Computed values

Within r²SCAN, the (110) surface plane of NbRhCuIn (space group F-43m) (8.9 Å thick film) is found to have a surface energy σ of 1.74 J/m^2.
Pt substituting for Ni (site 3 of 3) in MoNi5 (space group Cmmm) (1 in 30) was studied in PET-OMat-S (machine-learned potential), where its substitutional energy equals -0.39 eV.
FeNiCu2 (space group P4mm) was studied in r²SCAN, where its ΔEf equals 0.03 eV per atom.
Zr3US4Se4 (space group Pm) was studied in HSE (remark: doubtful: it includes the strain energy of another functional's geometry), where its mixing enthalpy with respect to Pnma USSe and Pnma ZrSSe equals 21.35 meV/atom.